compound	space group	system	theory	remark	result
orthorhombic molybdenum(III) sulfide	Fmm2, #42	-	rev-vdW-DF2	-	total magnetic moment per atom 0.00 μB/atom
monoclinic Mg2Cr2S5	P2/m, #10	-	r2SCAN+rVV10	the magnetic order is undecided	total magnetic moment per atom 0.67 μB/atom
orthorhombic BiMoO4	Cmc21, #36	-	r2SCAN+rVV10	-	E_form -1.82 eV per atom
monoclinic Li2Ni2Mo3O12	C2/c, #15	-	r2SCAN+U	-	maximum local moment m_max 1.71 Bohr magnetons; spontaneous magnetization 0.00 T; ferromagnetic stabilization energy relative to the lowest competing magnetic order -2 meV per magnetic atom
Ag3NiPd6Se8	P1	-	DFT-r2SCAN	-	E_form -0.29 eV per atom
rhombohedral Cu6WO6F6	R-3, #148	(12-32) face	DFT-r2SCAN	-	specific surface energy 0.36 J/m²
double perovskite barium indium tantalate	-	-	G0W0@r2SCAN, before the exciton	-	theoretical G₀W₀ quasiparticle gap (excitonic effects neglected) 6.43 eV
tetragonal Hg3BeSe4	I-42m, #121	-	r2SCAN+rVV10	-	V/N 25.3 A^3/atom
monoclinic BaPbCr2O5	P21/m, #11	-	r2SCAN+U	-	maximum local moment m_max 2.39 Bohr magnetons; spontaneous magnetization 0.00 T; ferromagnetic stabilization energy relative to the lowest competing magnetic order -59 meV per magnetic atom
monoclinic Cr(BF4)F	C2/c, #15	-	r2SCAN+U	the magnetic order is undecided	total magnetic moment per atom 0.57 μB/atom
triclinic InWO3	P-1, #2	spin-unpolarized	DFT-r2SCAN	-	ρ 7.10 g/cm3; cohesive energy E_c 5.61 eV per atom; electronic DOS g(E_F) 0.255 per eV per atom
rhombohedral SrNi6Al6TiO18	R-3, #148	-	DFT-HSE06	-	maximum local moment m_max 1.66 Bohr magnetons; spontaneous magnetization 0.00 T; ferromagnetic stabilization energy relative to the lowest competing magnetic order -38.9 meV per magnetic atom